Simulation summary

thermal ALD of rhodium on (100)-oriented rhodium by sequential exposure to (C5H5)Rh(cod) and O2 (doses: 10 Pa for 2 s then 100 Pa for 10 s, with 5 s purges, cod: 1,5-cyclooctadiene) was studied in a mean-field microkinetic model on optB88-vdW//rev-vdW-DF2 (worse than guessing on published processes) (remark: this model missed its lab check; the model has no sink for the precursor's carbon, so any that stays limits growth; saturation is unsure, as dense layers rebuild the surface; self-limited growth), where its net Rh growth per cycle (200 °C) equals 1.7 atoms/nm², its net Rh growth per cycle (300 °C) equals 1.7 atoms/nm² and its net Rh growth per cycle (400 °C) equals 1.3 atoms/nm².